{"compound": "adsorbed niobium cluster of 6 atoms on clean GaN(10-10)", "system": "best structure from the search, no reaction with the substrate", "method": "HSE06+D3(BJ)//r²SCAN+rVV10", "remark": "the same calculation in r2SCAN+rVV10 missed its lab check; the intact adatom is only metastable; a larger cell may hold a lower, longer shape; rests on an intact structure that is metastable against reacting with the surface; the program warned about an electronic state; the flat form isn't level", "energy per atom to break the cluster up completely into isolated adatoms on the surface [eV]": 0.67}